DFT-PBEsol predicts that Ga2AlPAs2 (Imm2) (under biaxial strain of -2% in the (010) plane) has a wavenumber of the lowest-lying optical phonon at the Brillouin zone centre (negative if imaginary) of 69.62 1/cm.
DFT-r2SCAN gives L12 Ni3In (strained +5.4% in shear between [110] and [001]) a density of states N(E) averaged over approximately EF ± 0.2 eV of 0.701 states/eV per atom, an average Fermi velocity of 2.946 10⁵ m/s, a spin polarization P close to the Fermi level of -63.17 %, a maximum site-projected spin moment of 0.355 μ_B, a total energy per atom referenced to zero strain of 12.95 meV/atom and a shear stress σs of 5.977 GPa.
DFT-r2SCAN gives silver gallium oxide (Pna21) (under biaxial strain of +1% in the (100) plane) an effective mass of electrons of 0.22 m0.
LAK gives RuIrCo (P3m1) (remark: doubtful) a ΔEf of 0.0 eV/atom.
MACE-MPA-0 (machine-learned potential) predicts that Ti5Ga (Cmmm) has a Voigt–Reuss–Hill shear modulus of 31.84 GPa, a Young's modulus E in the Hill approximation of 87.32 GPa, a ν_VRH of 0.371, an aggregate compressional wave velocity VP of 5.508 km/s, an isotropic aggregate VS of 2.493 km/s and a Debye temperature ΘD from the average sound velocity of 327.4 K.
DFT-r2SCAN gives LiSeAsS (Cm) a unit-cell parameter a of 5.448 Å, a cell parameter along the b axis of 5.367 Å, a c-axis length of 5.650 Å, a crystallographic density Dx of 3.886 g/cc, an average nearest-neighbor distance of 2.371 Å and a conventional unit cell angle β of 93.64 degrees.
DFT-r2SCAN predicts that Ba2Cu2ZnO2S2 (I4/mmm) has an effective mass of electrons of 0.22 m0.
revTPSS gives Ti4PdCu (P4/mmm) (remark: doubtful: it includes the strain energy of another functional's geometry) a ΔEf of -0.3 eV/atom.
GW (G₀W₀@r2SCAN) gives C14H4S12 (P21) (uniaxial strain ∥ [100]: -2.4%) a theoretical bandgap energy of 2.9 eV.
DFT-r2SCAN predicts that ScInAl2O6 (Cm) has an εs of 22.
DFT-r2SCAN predicts that Ca3In2As4 (C2/m) has a ΔEf of -0.9 eV/atom.
DFT-HSE06 gives Pd8AgAu (P2/m) a theoretical bandgap energy of 0.0 eV.
DFT-PBEsol gives Nb2Rh2AlSb (I-42d) a wavenumber of the lowest-lying optical phonon at the Brillouin zone centre (negative if imaginary) of 110.7 1/cm.
HSE06+D3 predicts that C20H14S2 (P21/c) has a theoretical bandgap energy of 1.8 eV.
DFT (LDA) gives Ag4In4Se5S3 (P1) (-1% biaxial strain in the (001) plane) a theoretical minimum vertical band gap of 0.212 eV.
AK13 gives Cd2BiPO6 (Cmc21) (remark: doubtful) a directionally averaged hole effective mass (harmonic mean) of 2.584 m0.